Calculated properties

bare W(110), reaction SiH2(NEt2)2 → SiH2(NEt2)* + NEt2* (SiH2(NEt2)2 = bis(diethylamino)silane) at a full inhibitor layer of butanethiol (bound by BuSH → C4H9S* + ½ H2; 6.1 per nm²), less one molecule per cell,, 1.48 nm² cell by r2SCAN+rVV10 (remark: not checked against measurements; the inhibitors move aside, over an unknown barrier; the reference layer relaxed to a lower form; the top may be a constrained point on the way into the layer) => transition-state energy (relative to the separated reactants) 2.71 eV, shift of the transition-state energy by the inhibitor (inhibited less uninhibited surface, each at its best site) 6.37 eV
clean (100)-oriented TiN surface, reaction MoO2Cl2 → MoO2Cl* + Cl* at a full inhibitor layer of methanesulfonic acid (bound by MeSO3H → CH3SO3* + ½ H2; 5.6 per nm²), 1.78 nm² cell by rev-vdW-DF2//r2SCAN+rVV10 (remark: not checked against measurements; from a constrained structure, not a true saddle; its electronic state is in doubt) => transition-state energy (relative to the separated reactants) 4.69 eV, activation barrier (from the adsorbed state) 5.04 eV, shift of the transition-state energy by the inhibitor (inhibited less uninhibited surface, each at its best site) 7.94 eV
amorphous HfO2 with 6.7 OH per nm², reaction Hf(NMe2)4 → HfC8H24N4(H)* (in which the surface's O-H bond parts, with what it took from the surface in brackets; Hf(NMe2)4 = tetrakis(dimethylamido)hafnium) at a full inhibitor layer of imidazole (bound by imidazole + OH* → C3H3N2* + H2O; 3.3 per nm²), 1.19 nm² cell by HSE06-D3(BJ)//r2SCAN+rVV10 (remark: not checked against measurements; from a constrained structure, not a true saddle; one patch of a glass that a learned potential made; the true top may be higher) => transition-state energy (relative to the separated reactants) -1.20 eV
bare Ru(0001), reaction HfCp(NMe2)3 → C11H22HfN3* + H* (by C-H scission; HfCp(NMe2)3 = (cyclopentadienyl)tris(dimethylamido)hafnium) at a full inhibitor layer of butyl(dimethylamino)dimethylsilane (bound by SiMe2(nBu)(NMe2) → SiC8H20N* + ½ H2; 1.9 per nm²), 1.57 nm² cell by optB88-vdW//r2SCAN+rVV10 (remark: not checked against measurements; the inhibitors move aside, over an unknown barrier) => transition-state energy (relative to the separated reactants) 0.35 eV, activation barrier (from the adsorbed state) 1.38 eV, shift of the transition-state energy by the inhibitor (inhibited less uninhibited surface, each at its best site) 2.52 eV
bare Cu(111), reaction Mo(C6H6)2 → Mo(C6H6)* + C6H6*, 0.88 nm² cell by RPBE//r2SCAN+rVV10 (remark: r2SCAN+rVV10 missed its lab check on barriers; a lower path may exist; a structure isn't fully relaxed; crowded by its periodic images) => transition-state energy (relative to the separated reactants) 3.02 eV
non-crystalline SiO2 with 4.1 surface OH groups per square nanometer, reaction O-H* + Ni(dmap)2 → O-Ni(dmap)* + Hdmap (Ni(dmap)2 = bis(1-dimethylamino-2-propoxo)nickel) at a full inhibitor layer of (dimethylamino)trimethylsilane (bound by SiMe3(NMe2) + H* → SiC3H9* + C2H7N; 2.8 per nm²), 1.45 nm² cell by HSE06-D3(BJ)//r2SCAN+rVV10 (remark: not checked against measurements; from a constrained structure, not a true saddle; its electronic state is in doubt; one patch of a glass that a learned potential made; the slab has a lower form) => transition-state energy (relative to the separated reactants) 2.20 eV, shift of the transition-state energy by the inhibitor (inhibited less uninhibited surface, each at its best site) 4.01 eV
bare Co(0001) slab, reaction CoCp2 → Co(C5H5)* + C5H5* (CoCp2 = bis(cyclopentadienyl)cobalt) at a full inhibitor layer of aniline (bound by aniline → C6H6N* + ½ H2; 2.0 per nm²), less one molecule per cell,, 1.47 nm² cell by r2SCAN+rVV10 (remark: not checked against measurements; from a constrained structure, not a true saddle; the top may be a constrained point on the way into the layer) => transition-state energy (relative to the separated reactants) -0.38 eV, shift of the transition-state energy by the inhibitor (inhibited less uninhibited surface, each at its best site) 0.80 eV